Computed values

* A15 Nb3Sn [Pm-3n], neutral N at an interstitial site (N_i), 32-atom cell, Sn-rich: SevenNet-0 (machine-learned potential) defect formation energy -0.88 eV